Formula	Symmetry	System	Method	Result
Zr3PdPt2Zn3In3	Imm2, orthorhombic	at a pressure of 20 GPa	HSE06	density of states N(E) averaged over approximately EF ± 0.4 eV 0.278 states/eV per atom
paramontroseite vanadium dioxide	-	[001]–[100] shear strain: +5.4%	PBEsol	density of states N(E) averaged over approximately EF ± 0.4 eV 0.516 states/eV per atom; spin polarization around the Fermi energy 85.33 %; largest atomic spin magnetic moment 0.843 μ_B; strain energy 4.619 meV atom⁻¹; shear stress σs 2.591 GPa